DFT results

the aqueous cleavage of the Si-F bond of Si(SiH3)3-F (a cluster model of silicon after a halogen's etch) by OH⁻, 1 further explicit water, etchant at 1 mol/L, associative path by PBE0-D3(BJ)/SMD//B3LYP-D4 (remark: this method missed its lab check; rough, as its top isn't a saddle; with so few waters the separated reactants lie too high, so the etchant seems too reactive) -> Gibbs energy barrier at 25 °C (largest rise from the reactants or any minimum reached first) 33.1 kJ/mol, log10 of the Eyring rate per bond in s⁻¹ (25 °C, 1 mol/L of etchant) 7.0
the aqueous cleavage of the Si-Ge bond of SiH(GeH3)(SiH3)-GeH3 (a cluster model of SiGe) by HF2⁻, 3 further explicit waters, etchant at 1 mol/L, associative path by ωB97M-V/C-PCM//B3LYP-D4 (remark: this method missed its lab check; ωB97M-V's barriers for Ge and SiGe are far above those from measured etch rates) -> Gibbs energy barrier at 25 °C (largest rise from the reactants or any minimum reached first) 103.5 kJ/mol, log10 of the Eyring rate per bond in s⁻¹ (25 °C, 1 mol/L of etchant) -5.3
Si–O scission (cluster: Si(CH3)3-OSiH3, model for: low-k OSG, etchant: HF, solvent: water), plus 3 explicit H2O, etchant conc. 1 M, proceeding associatively by PBE0-D3(BJ)/SMD//B3LYP-D4 (remark: this method missed its lab check) -> Gibbs energy barrier at 25 °C (largest rise from the reactants or any minimum reached first) 111.9 kJ/mol, log10 of the Eyring rate per bond in s⁻¹ (25 °C, 1 mol/L of etchant) -6.8
aqueous cleavage of the Si-O bond of Si(OH)-O at a corner of the prism Si6O9, on the edge between its two triangles, whose other corners bear H (a cluster model of SiO2) by HF, plus 3 explicit H2O, etchant conc. 1 M, proceeding associatively by LC-ωPBE-D3(BJ)/SMD//B3LYP-D4 (remark: this method missed its lab check) -> Gibbs energy barrier at 25 °C (largest rise from the reactants or any minimum reached first) 65.2 kJ/mol, log10 of the Eyring rate per bond in s⁻¹ (25 °C, 1 mol/L of etchant) 1.4
the aqueous cleavage of the Si-O bond of SiF3-OSi(OH)2F (a cluster model of SiO2) by F⁻, 3 further explicit waters, etchant at 1 mol/L, associative path by r²SCAN-D4/SMD//B3LYP-D4 (remark: this method missed its lab check) -> Gibbs energy barrier at 25 °C (largest rise from the reactants or any minimum reached first) 37.4 kJ/mol, log10 of the Eyring rate per bond in s⁻¹ (25 °C, 1 mol/L of etchant) 6.2
wet-etch step in which aqueous F⁻ with NH4⁺ cleaves the Si-Si bond of Si(SiH3)(OH)2-SiH3 (cluster model of Si), 3 extra explicit H2O, [preassociated etchant] = 1 M, associative alternative to the lowest-energy path found by ωB97M-V/C-PCM//B3LYP-D4 (remark: this method missed its lab check) -> Gibbs energy barrier at 25 °C (largest rise from the reactants or any minimum reached first) 39.4 kJ/mol
HF-assisted hydrolysis of the Si–O bond in the SiO2 cluster model Si(OH)F2-OSiH3 in aqueous solution, 3 additional explicit waters, etchant concentration 1 mol/L, associative mechanism, alternative to the lowest-energy path located by r²SCAN-D4/SMD//B3LYP-D4 (remark: this method missed its lab check) -> Gibbs energy barrier at 25 °C (largest rise from the reactants or any minimum reached first) 48.7 kJ/mol
Si-O bond scission in Si(OH)3-OHf(OH)3 (Hf silicate cluster model) by aqueous F⁻, 3 additional explicit waters, etchant concentration 1 mol/L, associative mechanism, alternative to the lowest-energy path located by ωB97M-V/C-PCM//B3LYP-D4 (remark: this method missed its lab check; the metal has fewer neighbors than in many solids, so may react far more easily than its film; the metal may hold too few waters; forms with a further bridge, which can be much lower, were left out) -> Gibbs energy barrier at 25 °C (largest rise from the reactants or any minimum reached first) 64.9 kJ/mol
F⁻-assisted Ge–Si hydrolysis step in the aqueous etching of SiGe (modeled by the GeH2(SiH3)-SiH3 cluster), direct reaction in 1 M etchant without forming an adduct, 3 extra explicit solvent waters by PBE0-D3(BJ)/SMD//B3LYP-D4 (remark: this method missed its lab check; rough, as its top isn't a saddle; ωB97M-V's barriers for Ge and SiGe are far above those from measured etch rates) -> Gibbs energy barrier at 25 °C (largest rise from the reactants or any minimum reached first) 173.8 kJ/mol, log10 of the Eyring rate per bond in s⁻¹ (25 °C, 1 mol/L of etchant) -17.7
the aqueous cleavage of the Ge-Ge bond of GeH2(GeH3)-GeH3 (a cluster model of germanium) by HF with H3O⁺, 3 further explicit waters, etchant at 1 mol/L, its parts already together, an alternative to the lowest path found, dissociative path by r²SCAN-D4/SMD//B3LYP-D4 (remark: this method missed its lab check; rough, as a constrained structure stands in for a saddle; ωB97M-V's barriers for Ge and SiGe are far above those from measured etch rates) -> Gibbs energy barrier at 25 °C (largest rise from the reactants or any minimum reached first) 172.0 kJ/mol
aqueous cleavage of the Si-F bond of Si(OSiH3)2(OH)-F (a cluster model of fluorinated SiO2) by acid hydrolysis with H3O⁺, plus 3 explicit H2O, etchant conc. 1 M, proceeding associatively by ωB97M-V/SMD//B3LYP-D4 (remark: this method missed its lab check; probably too high, as the hydronium must stay beside the bond) -> Gibbs energy barrier at 25 °C (largest rise from the reactants or any minimum reached first) 91.6 kJ/mol, log10 of the Eyring rate per bond in s⁻¹ (25 °C, 1 mol/L of etchant) -3.2, log10 of the second-order Eyring rate constant per bond in L mol⁻¹ s⁻¹ (25 °C, dilute limit) -3.2
H3PO4-assisted hydrolysis of the Si–O bond in the SiO2 cluster model Si(OH)3-OSiH3 in aqueous solution, plus 3 explicit H2O, etchant conc. 1 M, proceeding associatively by ωB97M-V/SMD//B3LYP-D4 (remark: this method missed its lab check) -> Gibbs energy barrier at 25 °C (largest rise from the reactants or any minimum reached first) 84.5 kJ/mol, log10 of the Eyring rate per bond in s⁻¹ (25 °C, 1 mol/L of etchant) -2.0, log10 of the second-order Eyring rate constant per bond in L mol⁻¹ s⁻¹ (25 °C, dilute limit) -2.0
Si-N bond scission by aqueous HF in Si(NH2)3-NHSi(NH2)3 (a model cluster for Si3N4), plus 3 explicit H2O, etchant conc. 1 M, proceeding associatively by PBE0-D3(BJ)/SMD//B3LYP-D4 (remark: this method missed its lab check; probably overstates the barrier, as another protonated group would leave first; ωB97M-V's Si-N barriers are far below those from measured etch rates) -> Gibbs energy barrier at 25 °C (largest rise from the reactants or any minimum reached first) 50.7 kJ/mol, log10 of the Eyring rate per bond in s⁻¹ (25 °C, 1 mol/L of etchant) 3.9
P-O cleavage in PO(OH)2-OPO(OH)2 (cluster model of PSG, water as reactant and solvent), 3 further explicit waters, in pure water, an alternative to the lowest path found, dissociative path by PBE0-D3(BJ)/SMD//B3LYP-D4 (remark: this method missed its lab check; rough, as a constrained structure stands in for a saddle) -> Gibbs energy barrier at 25 °C (largest rise from the reactants or any minimum reached first) 125.6 kJ/mol
aqueous reaction Si(NH2)2F-NHSiH3 + OH⁻ (Si–N scission, SiN_x cluster model), plus 4 explicit H2O, etchant conc. 1 M, proceeding associatively by PBE0-D3(BJ)/SMD//B3LYP-D4 (remark: this method missed its lab check; ωB97M-V's Si-N barriers are far below those from measured etch rates) -> Gibbs energy barrier at 25 °C (largest rise from the reactants or any minimum reached first) 52.5 kJ/mol, log10 of the Eyring rate per bond in s⁻¹ (25 °C, 1 mol/L of etchant) 3.6
aqueous cleavage of the Ge-O bond of Ge(OH)3-OSi(OH)3 (a cluster model of SiGe's oxide) by H2O2 (keeping its O-O bond), plus 3 explicit H2O, etchant conc. 1 M, proceeding associatively by ωB97M-V/SMD//B3LYP-D4 (remark: this method missed its lab check) -> Gibbs energy barrier at 25 °C (largest rise from the reactants or any minimum reached first) 50.9 kJ/mol, log10 of the Eyring rate per bond in s⁻¹ (25 °C, 1 mol/L of etchant) 3.9, log10 of the second-order Eyring rate constant per bond in L mol⁻¹ s⁻¹ (25 °C, dilute limit) 3.9